[one-shot HSE06 on r²SCAN+rVV10 orbitals and geometries] a free-standing (010) film of 6 cation layers cut from polar orthorhombic (Pca21) Hf0.5Zr0.5O2, polar axis c, Hf and Zr in alternate planes, with 2 H2O taken up on each face per 27 Å² cell (remark: not checked against measurements): relative energy ΔE taking the bulk m-phase (P21/c) and isolated H2O at 0 K as zero = 59.8 meV per cation, energy of the parent bulk crystal relative to the bulk monoclinic (P21/c) phase = 66.1 meV per cation
[LDA on r²SCAN+rVV10 geometries] freestanding HfO2 membrane with (111) faces and 8 cation layers, derived from the monoclinic P21/c polymorph, with 4 H2O taken up on each face per 49 Å² cell (remark: not checked against measurements): relative energy ΔE taking the bulk m-phase (P21/c) and isolated H2O at 0 K as zero = -101.1 meV per cation
[r²SCAN on r²SCAN+rVV10 geometries] free-standing ZrO2 slab (parent phase: non-polar orthorhombic Pbcn, orientation: (011), cation layers: 8), indexed on a 5.0 × 5.6 × 5.2 Å cell, with 2 H2O taken up on each face per 38 Å² cell (remark: not checked against measurements; the Pbcn crystal isn't quite a minimum; it may have no barrier to the lower form; only metastable): relative energy ΔE taking the bulk m-phase (P21/c) and isolated H2O at 0 K as zero = 220.4 meV per cation